DFT results

Rb2CdO2 in #60 was studied in r2SCAN+rVV10, where its E_f equals -1.29 eV atom⁻¹.

alpha-SnSe in Pnma was studied in r2SCAN+rVV10, where its E_exf per unit area equals 32.1 meV/Å^2.

Within DFT (PBE), HfFe2Si2 in #57 (treated as non-magnetic) is found to have an elastic shear modulus of 102 GPa and an elastic modulus (E) of 263 GPa.

CuZn2InSe4 in #121 was studied in r2SCAN+rVV10, where its volumetric mass density equals 5.57 g cm⁻³, its energy relative to competing phases equals 5 meV atom⁻¹ and its E_coh per atom equals 3.28 eV atom⁻¹.

Ta3BN in #62 was studied in DFT (r2SCAN), where its volumetric mass density equals 15.07 g cm⁻³, its energy relative to competing phases equals 34 meV atom⁻¹, its E_coh per atom equals 7.91 eV atom⁻¹ and its electronic DOS g(EF) equals 0.36 per eV per atom.

rubidium tetrachloropalladate in #123 was studied in DFT (PBE), where its E_f equals -1.44 eV atom⁻¹.

Within DFT (r2SCAN), Te6BrCl2 in #8 is found to have a high-frequency dielectric constant ε∞ (r2SCAN) of 12.65.

Within r2SCAN+rVV10, AuScSe2 in #166 is found to have a volumetric mass density of 6.49 g cm⁻³, an energy relative to competing phases of 106 meV atom⁻¹ and an E_coh per atom of 4.51 eV atom⁻¹.